Calculated properties

Formula	Space group	System	Theory	Result
NaAlSiO4	I-4	-	DFT (PBEsol)	computed band gap 4.88 eV
Pb1 S1 Se3 W1	Pm	-	r²SCAN+rVV10	density of states within about 0.2 eV of the Fermi level 0.226 states/eV per atom
La1 O6 V2	C2/m	(010) plane strained biaxially by -1.5%	hybrid DFT (HSE06)	magnetic moment 0.11 μB/atom
As3 Ga1 In6 P4	R3m	-	DFT (r2SCAN)	lattice constant a 4.193 Å; lattice constant c 71.99 Å; density 5.034 g/cm³; mean distance to the nearest neighbour 2.544 Å